r²SCAN+rVV10 gives a free-standing (101) film of 8 cation layers cut from polar orthorhombic (Pca21) ZrO2 (polar axis c, with 3 NH3 taken up on each face per 37 Å² cell) (remark: the same calculation in HSE06 missed its lab check; it may have no barrier to the lower form; sensitive to the arrangement of H; only metastable; the k-mesh can miss a band edge) an ionisation energy (from the bulk band edge, polarization's positive face) of 4.19 eV and an ionisation energy (from the bulk band edge, polarization's negative face) of 6.06 eV.
transition-state theory on PBEsol with r²SCAN+rVV10's prefactor predicts that a single Ir adatom at a B-type step on Ir(111) with Ge in every other edge site (remark: the same calculation in r2SCAN+rVV10 missed its lab check on barriers; the adatom is metastable, as it's lower once it enters or rearranges the surface; the added element's arrangement is assumed) has a rate per path of hopping on the terrace (25 °C) of 2.9e+06 s⁻¹, a rate per path of hopping on the terrace (100 °C) of 4.4e+07 s⁻¹, a rate per path of hopping on the terrace (250 °C) of 1e+09 s⁻¹ and a rate per path of hopping on the terrace (400 °C) of 5.6e+09 s⁻¹.